Computed values

Q: What does HSE06 give for In3Ga4Sb3Te6 (F222) (remark: with a line 90% as strong at 153 cm⁻¹)?
A: The wavenumber of the most intense infrared band (HSE06) is 220 cm⁻¹.

Q: What does HSE06 give for La2Mn2O7 (Fd-3m)?
A: The wavenumber of the most intense infrared band (HSE06) is 296 cm⁻¹, the HSE06 IIR of the most intense line is 8019 km/mol per formula unit, the total IR intensity per unit volume (HSE06) is 113.49 km/mol per Å³, the HSE06 IR intensity ratio I_max/ΣI is 53 % and the highest Γ-point phonon frequency without LO–TO splitting (HSE06) is 629 cm⁻¹.

Q: What does HSE06 give for Cu3In2CrO6 (P63/mcm)?
A: The wavenumber of the most intense infrared band (HSE06) is 436 cm⁻¹, the HSE06 IIR of the most intense line is 3051 km/mol per formula unit, the total IR intensity per unit volume (HSE06) is 36.83 km/mol per Å³, the HSE06 IR intensity ratio I_max/ΣI is 54 % and the highest Γ-point phonon frequency without LO–TO splitting (HSE06) is 737 cm⁻¹.

Q: What does HSE06 give for Nd2Mn2O7 (Fd-3m)?
A: The wavenumber of the most intense infrared band (HSE06) is 335 cm⁻¹, the HSE06 IIR of the most intense line is 8188 km/mol per formula unit, the total IR intensity per unit volume (HSE06) is 112.63 km/mol per Å³, the HSE06 IR intensity ratio I_max/ΣI is 56 % and the highest Γ-point phonon frequency without LO–TO splitting (HSE06) is 660 cm⁻¹.